DFT results

1. clean (110) surface of tungsten, reaction Mo(PhEt)2 → C16H19Mo* + H* (by C-H scission; Mo(PhEt)2 = bis(ethylbenzene)molybdenum) at a full inhibitor layer of acetic acid (bound by AcOH → C2H3O2* + ½ H2; 7.4 per nm²), lateral cell area: 1.48 nm²: rev-vdW-DF2//r²SCAN+rVV10 (remark: not checked against measurements; a structure isn't fully relaxed; from a constrained structure, not a true saddle; the inhibitors move aside, over an unknown barrier) transition-state energy referenced to the reactants at infinite separation 4.72 eV, activation energy Ea referenced to the adsorbed state 5.35 eV, ΔETS, inhibited minus uninhibited surface, each at its best site 7.97 eV
2. amorphous SiO2 surface with an OH density of 4.1 nm⁻², reaction O-H* + AlMe3 → O-AlMe2* + CH4 (AlMe3 = trimethylaluminium) at a full inhibitor layer of (dimethylamino)trimethylsilane (bound by SiMe3(NMe2) + H* → SiC3H9* + C2H7N; 2.8 per nm²), lateral cell area: 1.45 nm²: rev-vdW-DF2//r²SCAN+rVV10 (remark: not checked against measurements; one patch of a glass that a learned potential made; the slab has a lower form) transition-state energy referenced to the reactants at infinite separation 0.71 eV, activation energy Ea referenced to the adsorbed state 1.18 eV, ΔETS, inhibited minus uninhibited surface, each at its best site 1.50 eV, energy change of reaction from isolated reactants to adsorbed products -1.33 eV, ΔE, separated reactants → separated products -1.48 eV
3. amorphous HfO2 surface with an OH density of 6.7 nm⁻², reaction O-H* + Ru(EtCp)2 → O-Ru(EtCp)* + EtCpH (Ru(EtCp)2 = bis(ethylcyclopentadienyl)ruthenium) at a full inhibitor layer of trimethoxy(propyl)silane (bound by Si(nPr)(OMe)3 + H* → SiC5H13O2* + CH4O; 2.5 per nm²), less one molecule per cell,, lateral cell area: 1.19 nm²: optB88-vdW//r²SCAN+rVV10 (remark: not checked against measurements; a surface atom is drawn up, over an unknown barrier; an unconfirmed saddle; one patch of a glass that a learned potential made) transition-state energy referenced to the reactants at infinite separation 1.76 eV, activation energy Ea referenced to the adsorbed state 3.03 eV, ΔETS, inhibited minus uninhibited surface, each at its best site 1.36 eV
4. clean (100)-oriented TiN surface, reaction RuCp2 → C10H9Ru* + H* (by C-H scission, with the H going to the surface's N; RuCp2 = bis(cyclopentadienyl)ruthenium) at a full inhibitor layer of ethanol (bound by EtOH → C2H5O* + ½ H2; 6.7 per nm²), lateral cell area: 1.78 nm²: rev-vdW-DF2//r²SCAN+rVV10 (remark: not checked against measurements; from a constrained structure, not a true saddle) transition-state energy referenced to the reactants at infinite separation 4.02 eV, activation energy Ea referenced to the adsorbed state 4.43 eV, ΔETS, inhibited minus uninhibited surface, each at its best site 3.60 eV
5. amorphous Al2O3 surface with an OH density of 7.2 nm⁻², reaction O-H* + Mo(NtBu)2(NMe2)2 → O-Mo(NtBu)2(NMe2)* + HNMe2 (Mo(NtBu)2(NMe2)2 = bis(tert-butylimido)bis(dimethylamido)molybdenum) at a full inhibitor layer of aniline (bound by aniline + OH* → C6H6N* + H2O; 4.5 per nm²), less one molecule per cell,, lateral cell area: 1.11 nm²: r²SCAN+rVV10 (remark: not checked against measurements; from a constrained structure, not a true saddle; one patch of a glass that a learned potential made; the slab has a lower form) transition-state energy referenced to the reactants at infinite separation 5.41 eV, ΔETS, inhibited minus uninhibited surface, each at its best site 6.60 eV
6. clean (0001) surface of ruthenium, reaction SiH(NMe2)3 → Si(NMe2)3* + H* (SiH(NMe2)3 = tris(dimethylamino)silane) at a full inhibitor layer of aniline (bound by aniline → C6H6N* + ½ H2; 1.9 per nm²), lateral cell area: 1.57 nm²: rev-vdW-DF2//r²SCAN+rVV10 (remark: not checked against measurements; from a constrained structure, not a true saddle) transition-state energy referenced to the reactants at infinite separation -0.42 eV, activation energy Ea referenced to the adsorbed state 0.38 eV
7. a-Si3N4 surface bearing 4.3 NH2 groups and 4.3 NH groups per nm², reaction [C2F3O2]* + Hf(NMe2)4 → NMe2* + [C2F3O2]Hf(NMe2)3 (Hf(NMe2)4 = tetrakis(dimethylamido)hafnium) at a full inhibitor layer of CF3COOH (bound by CF3COOH + NH2* → C2O2F3* + NH3; 3.4 per nm²), lateral cell area: 1.16 nm²: HSE06-D3(BJ)//r²SCAN+rVV10 (remark: not checked against measurements; an unconfirmed saddle; its edge-sharing tetrahedra may be unusually reactive; one patch of a glass that a learned potential made; the slab has a lower form) transition-state energy referenced to the reactants at infinite separation 2.28 eV, activation energy Ea referenced to the adsorbed state 2.88 eV
8. amorphous MoO3, OH coverage 4.1 nm⁻² (native MoOx model), reaction O-H* + MoO2Cl2 → O-MoO2Cl* + HCl at a full inhibitor layer of (dimethylamino)trimethylsilane (bound by SiMe3(NMe2) + H* → SiC3H9* + C2H7N; 2.7 per nm²), less one molecule per cell,, lateral cell area: 1.46 nm²: ωB97M-V//r²SCAN+rVV10 (remark: not checked against measurements; from a constrained structure, not a true saddle; one patch of a glass that a learned potential made) transition-state energy referenced to the reactants at infinite separation -0.09 eV, activation energy Ea referenced to the adsorbed state 0.88 eV, ΔETS, inhibited minus uninhibited surface, each at its best site -0.41 eV